Simulation summary

| Formula | Case | Functional | Remark | ⁷⁵As isotropic hyperfine coupling constant a$_{iso}$ [MHz] | Axial hyperfine interaction parameter b for ⁷⁵As (where A∥ = a + 2b) [MHz] |
|---|---|---|---|---|---|
| GaAs | Ti$_{Ga}$ defect, charge -1, spin 1, about Td symmetry, nucleus: As with 3 Ga at 2.42 to 2.43 Å and 1 Ti at 2.54 Å, 2.54 Å from the atom with the most spin, mean of 4 alike | DD-PBE0 on HSE06 geometries | the isotropic part lacks core polarization | -41.2 | -1.97 |